[r2SCAN on HSE06 geometries] bixbyite indium sesquioxide, N–Ga complex (N_{O}–Ga_{In}), charge +2, spin 1/2, on the In site with 6 O at a mean 2.19 Å, about C1 symmetry, nucleus: In with 6 O at 2.10 to 2.26 Å, 3.15 Å from the atom with the most spin (remark: the isotropic part lacks core polarization): ¹¹⁵In isotropic hyperfine constant = 55.5 MHz, axial hyperfine parameter b for indium-115 (with A∥ = a + 2b) = 5.01 MHz